Simulation summary

Compound	System	Functional	Remark	Shortest bond length W-W [Å]	Longest bond length W-W [Å]	Bond length W-Cl (to the adsorbate) [Å]	Bond length W-Hf (to the adsorbate) [Å]
W(110) surface with a 1/2 ML (2×1) oxygen overlayer in threefold sites	surface W atom (bonded to 10 W, and to Cl and Hf of the adsorbate; 1.1 Å below the adsorbate-free surface's top heavy atom) beside the adsorbed product of the step HfCl4 → HfCl3* + Cl*, coverage 0.88 × 10¹⁴ cm⁻²	r2SCAN+rVV10	the product may have lower forms	2.56	3.31	2.59	3.26